## stack of two GaSnTe monolayers
r²SCAN+rVV10 results
remark: this method failed a lab check: work of separation
energy per unit area required to separate the layers: 0.241 J m-2

## Fm-3m Na2Se(111) on R-3m Ba3P2O8(0001)
r²SCAN+rVV10 results
work per unit area to separate the interface into two free surfaces: 0.510 J m-2
minimum atom–atom distance between film and substrate: 2.26 Å
interface dipole Δ: 1.19 eV

## Ir(001) on Ta2O5(100) (B-type pentoxide structure)
r²SCAN+rVV10 results
remark: this method failed a lab check: a work of adhesion's change between two substrates
reversible work per unit area to separate the interface into two free surfaces: 1.68 J m-2
work of adhesion (lesser of the work of separation and twice the metal surface energy): 1.68 J m-2
contact angle: 122 deg

## Fm-3m Pt(111) on Cmcm NiB(111)
r²SCAN+rVV10 results
work per unit area to separate the interface into two free surfaces: 4.20 J m-2
minimum atom–atom distance between film and substrate: 2.02 Å
contact potential difference V_CPD: 0.474 eV

## tetragonal Cr₅B₃(112)/hexagonal Li₃As(10-10) interface, lattice match 2
r²SCAN+rVV10 results
remark: this method failed a lab check: work of separation
work per unit area to separate the interface into two free surfaces: 2.04 J m-2

## orthorhombic SrNbO₃(010)/cubic Pt(100) interface
r²SCAN+rVV10 results
work per unit area to separate the interface into two free surfaces: 3.74 J m-2
minimum atom–atom distance between film and substrate: 2.63 Å
contact potential difference V_CPD: -4.00 eV

## Pm-3m CsCl(110) on I-42d CuGaS2(101)
r²SCAN+rVV10 results
work per unit area to separate the interface into two free surfaces: 0.390 J m-2
minimum atom–atom distance between film and substrate: 2.25 Å
interface dipole Δ: -1.76 eV

## hexagonal Ta₂GaC(0001)/tetragonal MgF₂(101) interface
r²SCAN+rVV10 results
remark: this method failed a lab check: work of separation
work per unit area to separate the interface into two free surfaces: 1.21 J m-2

## cubic Cr(111)/trigonal MgO₂H₂(0001) interface
r²SCAN+rVV10 results
remark: this method failed a lab check: work of separation
work per unit area to separate the interface into two free surfaces: 1.20 J m-2

## cubic CaSe(100)/orthorhombic SiSe₂(010) interface
r²SCAN+rVV10 results
work per unit area to separate the interface into two free surfaces: 0.356 J m-2
minimum atom–atom distance between film and substrate: 3.13 Å
interface dipole Δ: 0.305 eV

## P63/mmc Ti2GaN(0001) on Fm-3m MgO(100)
r²SCAN+rVV10 results
remark: this method failed a lab check: work of separation
work per unit area to separate the interface into two free surfaces: 0.832 J m-2

## hexagonal BeO(10-10)/rhombohedral RbHoS₂(0001) interface, lattice match 2
r²SCAN+rVV10 results
work per unit area to separate the interface into two free surfaces: 0.188 J m-2
minimum atom–atom distance between film and substrate: 3.10 Å
interface dipole Δ: 0.299 eV

## cubic BeTe(110)/tetragonal CuInS₂(110) interface
r²SCAN+rVV10 results
work per unit area to separate the interface into two free surfaces: 1.33 J m-2
minimum atom–atom distance between film and substrate: 2.07 Å
interface dipole Δ: -0.0120 eV

## cubic CaO(100)/orthorhombic Ca₂SiO₄(100) interface
r²SCAN+rVV10 results
work per unit area to separate the interface into two free surfaces: 0.988 J m-2
minimum atom–atom distance between film and substrate: 2.20 Å
interface dipole Δ: 0.689 eV

## monoclinic BiVO₄(010)/monoclinic TaON(100) interface
r²SCAN+rVV10 results
work per unit area to separate the interface into two free surfaces: 1.82 J m-2
minimum atom–atom distance between film and substrate: 2.14 Å
interface dipole Δ: -0.442 eV

## cubic BaSe(100)/orthorhombic GeS(001) interface
r²SCAN+rVV10 results
work per unit area to separate the interface into two free surfaces: 0.305 J m-2
minimum atom–atom distance between film and substrate: 2.59 Å
interface dipole Δ: -0.770 eV